Relaxed structures from a DFT study of the reaction SiH3CH3* → CH3* + SiH3* on Si-terminated NiSi2(111) precovered with 1.7 PF3 per nm²

They can include metastable forms and reference structures, such as a clean host or a free molecule. Learned potentials proposed many of the starting structures, and made any amorphous part.

A slab (F6Ni36P2Si72), relaxed in rev-vdW-DF2 with the first 54 atoms held:
116
Lattice="11.5344 0 0 -5.7672 9.9891 0 0 0 30" pbc="T T F"
Si 0 2.22 6
Si 3.845 2.22 6
Si 7.69 2.22 6
Si -1.922 5.55 6
Si 1.922 5.55 6
Si 5.767 5.55 6
Si -3.845 8.879 6
Si 0 8.879 6
Si 3.845 8.879 6
Ni 1.922 1.11 6.785
Ni 5.767 1.11 6.785
Ni 9.612 1.11 6.785
Ni 0 4.44 6.785
Ni 3.845 4.44 6.785
Ni 7.69 4.44 6.785
Ni -1.922 7.769 6.785
Ni 1.922 7.769 6.785
Ni 5.767 7.769 6.785
Si 0 0 7.57
Si 3.845 0 7.57
Si 7.69 0 7.57
Si -1.922 3.33 7.57
Si 1.922 3.33 7.57
Si 5.767 3.33 7.57
Si -3.845 6.659 7.57
Si 0 6.659 7.57
Si 3.845 6.659 7.57
Si 1.922 1.11 9.139
Si 5.767 1.11 9.139
Si 9.612 1.11 9.139
Si 0 4.44 9.139
Si 3.845 4.44 9.139
Si 7.69 4.44 9.139
Si -1.922 7.769 9.139
Si 1.922 7.769 9.139
Si 5.767 7.769 9.139
Ni 0 0 9.924
Ni 3.845 0 9.924
Ni 7.69 0 9.924
Ni -1.922 3.33 9.924
Ni 1.922 3.33 9.924
Ni 5.767 3.33 9.924
Ni -3.845 6.659 9.924
Ni 0 6.659 9.924
Ni 3.845 6.659 9.924
Si 0 2.22 10.709
Si 3.845 2.22 10.709
Si 7.69 2.22 10.709
Si -1.922 5.55 10.709
Si 1.922 5.55 10.709
Si 5.767 5.55 10.709
Si -3.845 8.879 10.709
Si 0 8.879 10.709
Si 3.845 8.879 10.709
Si -1.889 3.309 12.273
Si 1.955 3.309 12.273
Si 5.799 3.311 12.277
Si -3.812 6.641 12.273
Si 0.032 6.641 12.278
Si 3.879 6.642 12.273
Si -5.735 9.971 12.274
Si -1.89 9.97 12.273
Si 1.957 9.97 12.273
Ni 0.035 2.202 13.066
Ni 3.875 2.196 13.058
Ni 7.73 2.197 13.058
Ni -1.89 5.527 13.063
Ni 1.96 5.528 13.062
Ni 5.803 5.536 13.058
Ni -3.808 8.858 13.065
Ni 0.036 8.862 13.063
Ni 3.879 8.859 13.066
Si 5.805 1.095 13.847
Si 3.889 4.414 13.845
Si 7.721 4.414 13.847
Si 1.955 1.086 13.856
Si 9.654 1.086 13.854
Si 0.038 4.418 13.852
Si -1.885 7.747 13.852
Si 1.961 7.747 13.852
Si 5.805 7.753 13.856
Si 0.055 2.202 15.449
Si 3.863 2.167 15.438
Si 7.78 2.167 15.438
Si -1.91 5.495 15.442
Si 2.016 5.495 15.44
Si 5.822 5.56 15.438
Si 3.888 8.841 15.449
Si 0.054 8.895 15.442
Si -3.78 8.842 15.45
Ni 1.967 1.073 16.17
Ni 5.822 1.1 16.157
Ni 9.677 1.073 16.167
Ni 0.055 4.417 16.158
Ni 3.917 4.398 16.154
Ni 7.726 4.397 16.157
Ni -1.86 7.733 16.158
Ni 1.97 7.733 16.158
Ni 5.822 7.749 16.17
Si 5.822 3.298 16.806
Si 0.055 6.628 16.795
Si -1.87 3.306 16.929
Si 1.978 3.306 16.928
Si -3.786 6.623 16.932
Si 3.893 6.623 16.928
Si -5.714 9.958 16.866
Si -1.862 9.956 16.932
Si 1.969 9.955 16.929
P 0.06 6.636 19.132
P 5.794 3.305 19.152
F 4.583 2.614 19.872
F 6.984 2.614 19.907
F 5.785 4.695 19.883
F -1.138 5.947 19.878
F 1.264 5.941 19.86
F 0.068 8.024 19.865
